Calculated properties

Dy3ScS6 [R3, No. 146]
functional: r²SCAN
E_form: -2.33 eV atom⁻¹

K2CeS3 [Cmmm, No. 65]
functional: r²SCAN
volumetric mass density: 2.91 g/cm³
cohesion energy: 4.15 eV atom⁻¹

ZrIBr2 [Pmmn, No. 59]
functional: HSE
theoretical Eg (direct): 1.09 eV

SrCdPb [Pnma, No. 62]
functional: r²SCAN
E_form: -0.56 eV atom⁻¹

K2MnAuF8 [C2/m, No. 12]
functional: r2SCAN+U+rVV10
volumetric mass density: 4.11 g/cm³
signed distance to the hull of all other phases (positive above): 85 meV per atom

LuFe3Co2 [P6/mmm, No. 191]
functional: GGA-PBE
volumetric mass density: 9.06 g/cm³
cohesion energy: 4.93 eV atom⁻¹
DOS at EF: 0.99 per eV per atom

Zr3O5Te [Pmmn, No. 59]
functional: r2SCAN+rVV10
volume: 13.9 A^3/atom

(C2H6O2Se)(CH4O2Se) [P1]
functional: r2SCAN+D4
volume: 10.2 A^3/atom

BeMnAl2O6 [P2_1, No. 4]
functional: r2SCAN+U
magnetic moment per atom: 0.00 μB/atom

stannite Cu2HgSnTe4
functional: r2SCAN+rVV10
rigidity modulus: 20 GPa
Young's modulus E: 54 GPa

La3Te2I5 [P2_1/m, No. 11]
functional: r2SCAN+D4
volumetric mass density: 5.37 g/cm³
signed distance to the hull of all other phases (positive above): 33 meV per atom

Y2Tl [P6_3/mmc, No. 194]
functional: r²SCAN
volume: 28.3 A^3/atom

Ba3MgN [P63/mmc]
functional: r²SCAN
magnetic moment per atom: 0.12 μB/atom

Mn3In2O8 [C2, No. 5]
functional: GGA-PBE
volumetric mass density: 5.75 g/cm³
signed distance to the hull of all other phases (positive above): 27 meV per atom
cohesion energy: 4.78 eV atom⁻¹

PdO2 [P42/mnm]
functional: GGA-PBE
magnetic moment per atom: 0.00 μB/atom

LaLuOs4B4 [F222, No. 22]
functional: r²SCAN
theoretical E_gap: 0.00 eV